We ran r2SCAN+D3(BJ) on tellurium disulfide in R-3m (+3.6% [11-20] uniaxial strain) (remark: without LO-TO splitting) and found that its highest phonon wavenumber at q = 0 (without LO–TO splitting) is 285 cm^-1.

We ran r2SCAN+D3(BJ) on S5SeTaTi2 in P3m1 (remark: without LO-TO splitting) and found that its highest phonon wavenumber at q = 0 (without LO–TO splitting) is 405 cm^-1.